DFT results

When a (001) film of TaRh2 (about 12 Å thick, with Ni for the outermost Rh) is calculated with DFT-r2SCAN, the vacuum work function is 3.82 eV.